{"compound": "sodium tantalum sulfide Na8Ta2S9", "space_group": "P-1, #2", "method": "r²SCAN", "crystallographic density D_x [g/cm³]": 2.71, "decomposition energy ΔE_d (compound minus competing phases) [meV per atom]": 46, "cohesive energy of the solid [eV per atom]": 3.99}
{"compound": "HfAuAl intermetallic", "space_group": "F-43m, #216", "method": "r²SCAN", "crystallographic density D_x [g/cm³]": 10.95, "decomposition energy ΔE_d (compound minus competing phases) [meV per atom]": 20, "cohesive energy of the solid [eV per atom]": 5.06}
{"compound": "thallium neptunium oxide Tl4NpO5", "space_group": "I4/m, #87", "method": "r²SCAN", "crystallographic density D_x [g/cm³]": 9.70, "decomposition energy ΔE_d (compound minus competing phases) [meV per atom]": -35, "cohesive energy of the solid [eV per atom]": 4.41}
{"compound": "uranium zirconium phosphide U2ZrP3", "space_group": "I4/mmm, #139", "method": "GGA-PBE", "crystallographic density D_x [g/cm³]": 8.95, "decomposition energy ΔE_d (compound minus competing phases) [meV per atom]": -11, "cohesive energy of the solid [eV per atom]": 6.01, "total DOS at the Fermi energy [per eV per atom]": 1.15}
{"compound": "K2Na2SiSe4", "space_group": "Ibam, #72", "method": "r2SCAN+rVV10", "crystallographic density D_x [g/cm³]": 2.92, "cohesive energy of the solid [eV per atom]": 3.36}
{"compound": "mercury tantalum bromide Hg2TaBr6", "space_group": "P-1, #2", "method": "r2SCAN+rVV10", "crystallographic density D_x [g/cm³]": 6.52, "decomposition energy ΔE_d (compound minus competing phases) [meV per atom]": 8, "cohesive energy of the solid [eV per atom]": 2.88}
{"compound": "Be(BF4)2", "space_group": "C2, #5", "method": "r²SCAN", "crystallographic density D_x [g/cm³]": 2.11, "decomposition energy ΔE_d (compound minus competing phases) [meV per atom]": 30, "cohesive energy of the solid [eV per atom]": 5.22}
{"compound": "CsLiPt intermetallic", "space_group": "P63/mmc, #194", "method": "r2SCAN+rVV10", "crystallographic density D_x [g/cm³]": 6.67, "decomposition energy ΔE_d (compound minus competing phases) [meV per atom]": 298, "cohesive energy of the solid [eV per atom]": 2.94}
{"compound": "TlSbTeSe", "space_group": "P21/m, #11", "method": "r2SCAN+rVV10", "crystallographic density D_x [g/cm³]": 7.19, "decomposition energy ΔE_d (compound minus competing phases) [meV per atom]": 18, "cohesive energy of the solid [eV per atom]": 2.89}
{"compound": "MgReH8", "space_group": "C2/m", "method": "GGA-PBEsol", "crystallographic density D_x [g/cm³]": 4.28}
{"compound": "ordered NiGa0.5Al0.5", "space_group": "Fm-3m, #225", "method": "r²SCAN", "crystallographic density D_x [g/cm³]": 7.53, "decomposition energy ΔE_d (compound minus competing phases) [meV per atom]": 18, "cohesive energy of the solid [eV per atom]": 4.46, "total DOS at the Fermi energy [per eV per atom]": 0.41}
{"compound": "calcium manganese oxide Ca2Mn3O8", "space_group": "C2/m, #12", "method": "r²SCAN", "crystallographic density D_x [g/cm³]": 4.16, "decomposition energy ΔE_d (compound minus competing phases) [meV per atom]": -43, "cohesive energy of the solid [eV per atom]": 5.34}
{"compound": "PdSnF8", "space_group": "Imm2", "method": "r2SCAN+rVV10", "crystallographic density D_x [g/cm³]": 5.00, "decomposition energy ΔE_d (compound minus competing phases) [meV per atom]": 37, "cohesive energy of the solid [eV per atom]": 3.50}
{"compound": "Lu2Ni2Al intermetallic", "space_group": "Immm, #71", "method": "r²SCAN", "crystallographic density D_x [g/cm³]": 9.39, "decomposition energy ΔE_d (compound minus competing phases) [meV per atom]": -14, "cohesive energy of the solid [eV per atom]": 4.89, "total DOS at the Fermi energy [per eV per atom]": 0.53}
{"compound": "CsNO2", "space_group": "Imm2", "system": "no spin", "method": "r2SCAN+rVV10", "crystallographic density D_x [g/cm³]": 3.03, "cohesive energy of the solid [eV per atom]": 3.82, "observed": "CsNO2 (cubic, Pm-3m): density 3.5 g/cm³"}
{"compound": "potassium thallium lead oxide KTlPbO2", "space_group": "C2/m, #12", "method": "r2SCAN+rVV10", "crystallographic density D_x [g/cm³]": 7.84, "cohesive energy of the solid [eV per atom]": 3.63}
{"compound": "potassium chromium arsenide KCrAs", "space_group": "P4/nmm, #129", "method": "r²SCAN", "crystallographic density D_x [g/cm³]": 3.68, "cohesive energy of the solid [eV per atom]": 2.83, "total DOS at the Fermi energy [per eV per atom]": 0.39}
{"compound": "sodium lithium copper oxide NaLi4Cu3O12", "space_group": "C2/m, #12", "method": "r²SCAN", "crystallographic density D_x [g/cm³]": 3.72, "cohesive energy of the solid [eV per atom]": 3.61}
{"compound": "Ti6Sb2N", "space_group": "P-3m1", "method": "GGA-PBEsol", "crystallographic density D_x [g/cm³]": 6.46, "total DOS at the Fermi energy [per eV per atom]": 1.05}
{"compound": "silver gold mercury phosphide AgAuHgP2", "space_group": "Cmcm, #63", "method": "r2SCAN+rVV10", "crystallographic density D_x [g/cm³]": 8.98, "decomposition energy ΔE_d (compound minus competing phases) [meV per atom]": 7, "cohesive energy of the solid [eV per atom]": 3.06, "total DOS at the Fermi energy [per eV per atom]": 0.00}
{"compound": "titanium gallium boride Ti3GaB4", "space_group": "P-6m2, #187", "method": "GGA-PBE", "crystallographic density D_x [g/cm³]": 4.98, "decomposition energy ΔE_d (compound minus competing phases) [meV per atom]": 2, "cohesive energy of the solid [eV per atom]": 6.35, "total DOS at the Fermi energy [per eV per atom]": 0.28}
{"compound": "NaLi3Si4", "space_group": "Cc", "method": "GGA-PBE", "crystallographic density D_x [g/cm³]": 1.91, "decomposition energy ΔE_d (compound minus competing phases) [meV per atom]": 56, "cohesive energy of the solid [eV per atom]": 3.12, "total DOS at the Fermi energy [per eV per atom]": 0.024}
{"compound": "BiHgS2Cl", "space_group": "Pnma, #62", "method": "r2SCAN+rVV10", "crystallographic density D_x [g/cm³]": 7.06, "decomposition energy ΔE_d (compound minus competing phases) [meV per atom]": 23, "cohesive energy of the solid [eV per atom]": 2.72}
{"compound": "Ti3Ni3AlSi2", "space_group": "P-62m", "method": "r²SCAN", "crystallographic density D_x [g/cm³]": 5.59, "cohesive energy of the solid [eV per atom]": 5.29, "total DOS at the Fermi energy [per eV per atom]": 0.62}
{"compound": "Na3P2S6Cl", "space_group": "P1, #1", "method": "r2SCAN+rVV10", "crystallographic density D_x [g/cm³]": 2.07, "decomposition energy ΔE_d (compound minus competing phases) [meV per atom]": 79, "cohesive energy of the solid [eV per atom]": 3.38}
{"compound": "sodium silver sulfide NaAgS", "space_group": "C2/m, #12", "method": "r2SCAN+rVV10", "crystallographic density D_x [g/cm³]": 4.38, "decomposition energy ΔE_d (compound minus competing phases) [meV per atom]": 74, "cohesive energy of the solid [eV per atom]": 3.11}
{"compound": "Mg2Pt intermetallic", "space_group": "I4/mcm, #140", "method": "GGA-PBE", "crystallographic density D_x [g/cm³]": 6.87, "decomposition energy ΔE_d (compound minus competing phases) [meV per atom]": 37, "cohesive energy of the solid [eV per atom]": 3.51, "total DOS at the Fermi energy [per eV per atom]": 0.34}
{"compound": "potassium iron oxide KFeO2", "space_group": "R3, #146", "method": "r2SCAN+U", "crystallographic density D_x [g/cm³]": 2.90, "decomposition energy ΔE_d (compound minus competing phases) [meV per atom]": 81}
{"compound": "bismuth iron oxide BiFeO3", "space_group": "C2/c, #15", "method": "r²SCAN", "crystallographic density D_x [g/cm³]": 6.59, "decomposition energy ΔE_d (compound minus competing phases) [meV per atom]": 24, "cohesive energy of the solid [eV per atom]": 4.56, "observed": "BiFeO3 (rhombohedral R3c): density 8.33 g/cm³ (powder, X-ray density, XRD Rietveld)"}
{"compound": "cubic CsSnI3", "method": "r²SCAN", "crystallographic density D_x [g/cm³]": 4.36, "decomposition energy ΔE_d (compound minus competing phases) [meV per atom]": 14, "cohesive energy of the solid [eV per atom]": 2.60}
{"compound": "cesium gallium tin telluride CsGaSn2Te6", "space_group": "P1, #1", "method": "r2SCAN+rVV10", "crystallographic density D_x [g/cm³]": 5.27, "cohesive energy of the solid [eV per atom]": 3.05}
{"compound": "Na3Gd3Se2S4", "space_group": "P-3m1", "method": "GGA-PBE", "crystallographic density D_x [g/cm³]": 4.67, "decomposition energy ΔE_d (compound minus competing phases) [meV per atom]": 4, "cohesive energy of the solid [eV per atom]": 4.45}